DFT results

Q: What does r²SCAN give for the (111) surface of gamma′-Pt$_3$Al (remark: on (111), nearest to Al and Pt)?
A: The kinetic barrier to dissociation of surface-bound H$_2$O with the r2SCAN meta-GGA is 0.46 eV, the r2SCAN transition-state energy for H$_2$O dissociation is -0.12 eV and the adsorption energy ΔE$_{ads}$ of H$_2$O dissociated into neighboring fragments, calculated with r2SCAN is -0.66 eV.

Q: What does DD-r2SCANH with spin-orbit coupling give for Cs$_2$GaTaSe$_4$S [P2$_1$, monoclinic]?
A: The calculated bandgap is 1.4 eV.

Q: What does r²SCAN give for the yttrium gallium antimonide Y$_2$Ga$_2$Sb [R$\bar{3}$m, rhombohedral] (no spin)?
A: The E$_{form}$ is -1.0 eV atom⁻¹.

Q: What does HSEsol give for AgAl27Sn14Te14 [P1]?
A: The calculated bandgap is 0.7 eV.

Task: estimate the r²SCAN result for Ho5Tm3Ir2In2 [F-43m].
Answer: atomic volume 26 Å^3/atom

Task: estimate the r2SCAN+rVV10 result for Bi4SeS2 [R-3m].
Answer: density ρ 7.97 g/cc, decomposition energy (negative if stable) 42 meV atom⁻¹, cohesive energy E$_c$ 3.00 eV atom⁻¹ and N(E$_F$) 0.11 per eV per atom

Task: estimate the HSE06 result for CaAs$_2$O$_6$ [P$\bar{3}$1m, trigonal].
Answer: calculated minimum direct band gap 6.16 eV and density ρ 4.60 g/cc

Q: What does r²SCAN give for ordered Cu$_3$Sb$_{0.25}$As$_{0.75}$ [R3c, rhombohedral]?
A: The density ρ is 8.13 g/cc, the decomposition energy (negative if stable) is 34 meV atom⁻¹, the cohesive energy E$_c$ is 3.59 eV atom⁻¹ and the N(E$_F$) is 0.21 per eV per atom.